{"formula": "ferroelectric LiTaO3", "case": "point defect Ga_Li, 1 in every 8 substituted", "xc": "LAK", "remark": "doubtful: the moment doesn't fit the electron count, so bands are partly filled on this k-mesh", "total spin magnetic moment of the cell [Bohr magnetons]": 0.741, "largest atomic spin magnetic moment [Bohr magnetons]": 0.113}
{"formula": "CrMoPt2Ni12", "sg": "Cmmm, #65", "xc": "SevenNet-l3i5 (machine-learned potential)", "B0 [GPa]": 215}
{"formula": "Cs2AgIrCl6", "sg": "Fm-3m, #225", "case": "(110) facet, 14.2 Å thick film", "xc": "optB88-vdW", "EA [eV]": 5.28}
{"formula": "TiTa2W2Mo4", "sg": "C2/m, #12", "case": "(100) facet, 12.8 Å thick film", "xc": "BEEF-vdW", "N(E) within ~0.2 eV of EF [states/eV per atom]": 0.783}